Q: What does PET-OMAD-S (machine-learned potential) give for TiVSi4 [F222] (+2% biaxial strain in the (100) plane, other dimensions held)?
A: The energy difference ΔE with respect to the unstrained lattice is 12.09 meV per atom and the half-trace of the in-plane stress tensor (compression negative) is 7.117 GPa.

Q: What does RPBE give for MgSnCSe [R3m] (-2.4% uniaxial strain along [11-20])?
A: The energy difference ΔE with respect to the unstrained lattice is 2.904 meV per atom and the σ (uniaxial, tension positive) is -1.730 GPa.

Task: estimate the GGA-PBEsol result for pyrochlore cadmium pyrotantalate (-3% biaxial strain in the (001) plane) (remark: doubtful).
Answer: energy difference ΔE with respect to the unstrained lattice 22.62 meV per atom

Task: estimate the HSEsol result for TiHf2O6 [C222] (+1.2% shear strain between [100] and [010]) (remark: doubtful: it includes the strain energy of another functional's geometry).
Answer: energy difference ΔE with respect to the unstrained lattice 0.192 meV per atom

Task: estimate the PET-OMat-S (machine-learned potential) result for GeC5 [P3m1] (+1.2% biaxial strain in the (0001) plane).
Answer: energy difference ΔE with respect to the unstrained lattice 4.084 meV per atom and half-trace of the in-plane stress tensor (compression negative) 7.227 GPa

Task: estimate the EAM (force field) result for NiCoAl [F-43m] (-2.25% biaxial strain in the (001) plane).
Answer: energy difference ΔE with respect to the unstrained lattice 5.931 meV per atom and half-trace of the in-plane stress tensor (compression negative) -2.837 GPa

Task: estimate the PET-OMat-S (machine-learned potential) result for TiWO5 [Amm2] (+1.5% uniaxial strain along [001]).
Answer: energy difference ΔE with respect to the unstrained lattice 2.071 meV per atom and σ (uniaxial, tension positive) 3.264 GPa

Task: estimate the EAM (force field) result for Fe2CoNi [P2/m] (-1% uniaxial strain along [010]).
Answer: energy difference ΔE with respect to the unstrained lattice 0.466 meV per atom and σ (uniaxial, tension positive) -1.289 GPa

Q: What does PET-OMAD-S+D3(BJ) (machine-learned potential) give for 2H-tungsten diselenide [P6_3/mmc] (-1.6% biaxial strain in the (0001) plane)?
A: The energy difference ΔE with respect to the unstrained lattice is 8.024 meV per atom and the half-trace of the in-plane stress tensor (compression negative) is -4.340 GPa.

Task: estimate the MACE-MPA-0 (machine-learned potential) result for EuIn2As2 [P6_3/mmc] (-1% uniaxial strain along [1-100]).
Answer: energy difference ΔE with respect to the unstrained lattice 0.552 meV per atom and σ (uniaxial, tension positive) -0.621 GPa

Task: estimate the rVV10 result for W2Se3Te [P-3m1] (+5.4% shear strain between [1-100] and [11-20]).
Answer: energy difference ΔE with respect to the unstrained lattice 13.12 meV per atom and τ_shear 3.428 GPa

Task: estimate the LDA result for zinc-blende CdSe [F-43m] (+1% uniaxial strain along [110]).
Answer: energy difference ΔE with respect to the unstrained lattice 0.378 meV per atom and σ (uniaxial, tension positive) 0.489 GPa

Task: estimate the PET-OMat-S (machine-learned potential) result for RuCo4Si10 [I4/mmm] (-1% biaxial strain in the (001) plane).
Answer: energy difference ΔE with respect to the unstrained lattice 1.668 meV per atom and half-trace of the in-plane stress tensor (compression negative) -1.915 GPa

Q: What does MACE-MPA-0 (machine-learned potential) give for 4H-silicon carbide (+2.4% uniaxial strain along [1-100])?
A: The energy difference ΔE with respect to the unstrained lattice is 7.821 meV per atom and the σ (uniaxial, tension positive) is 9.955 GPa.

Task: estimate the GGA-PBEsol result for cubic potassium niobate (+1.5% shear strain between [001] and [110]).
Answer: energy difference ΔE with respect to the unstrained lattice 0.846 meV per atom and τ_shear 1.418 GPa

Task: estimate the EAM (force field) result for Fe2PdNi [P4/mmm] (+3% biaxial strain in the (001) plane, other dimensions held).
Answer: energy difference ΔE with respect to the unstrained lattice 20.20 meV per atom and half-trace of the in-plane stress tensor (compression negative) 8.118 GPa

Task: estimate the PET-OMAD-S (machine-learned potential) result for Ga4As3Sb [R3m] (-1.6% biaxial strain in the (0001) plane).
Answer: energy difference ΔE with respect to the unstrained lattice 5.154 meV per atom and half-trace of the in-plane stress tensor (compression negative) -2.175 GPa

Task: estimate the GGA-PBE result for high-temperature clinoenstatite (magnesium metasilicate) (-1.5% biaxial strain in the (001) plane).
Answer: energy difference ΔE with respect to the unstrained lattice 3.122 meV per atom and half-trace of the in-plane stress tensor (compression negative) -2.801 GPa

Task: estimate the Stillinger-Weber (force field) result for Zn4TeSSe2 [P3m1] (+2% biaxial strain in the (0001) plane, other dimensions held).
Answer: energy difference ΔE with respect to the unstrained lattice 12.71 meV per atom and half-trace of the in-plane stress tensor (compression negative) 4.042 GPa

Q: What does SevenNet-0 (machine-learned potential) give for TiV4Si3 [I4/mcm] (+3% biaxial strain in the (001) plane)?
A: The energy difference ΔE with respect to the unstrained lattice is 22.33 meV per atom and the half-trace of the in-plane stress tensor (compression negative) is 8.328 GPa.

Q: What does LDA give for ordered Ge0.25Si0.75 [Imm2] (+1.5% biaxial strain in the (010) plane, other dimensions held)?
A: The energy difference ΔE with respect to the unstrained lattice is 6.334 meV per atom and the half-trace of the in-plane stress tensor (compression negative) is 3.272 GPa.

Task: estimate the PET-OMAD-S+D3(BJ) (machine-learned potential) result for SnSiC2 [P63mc] (-0.8% biaxial strain in the (0001) plane).
Answer: energy difference ΔE with respect to the unstrained lattice 1.996 meV per atom and half-trace of the in-plane stress tensor (compression negative) -3.159 GPa

Task: estimate the MACE-MPA-0 (machine-learned potential) result for zinc-blende GaN [F-43m] (+1% uniaxial strain along [111]).
Answer: energy difference ΔE with respect to the unstrained lattice 1.244 meV per atom and σ (uniaxial, tension positive) 3.413 GPa

Task: estimate the Stillinger-Weber (force field) result for CdZnSeTe [P3m1] (+1.5% biaxial strain in the (11-20) plane).
Answer: energy difference ΔE with respect to the unstrained lattice 3.836 meV per atom and half-trace of the in-plane stress tensor (compression negative) 1.455 GPa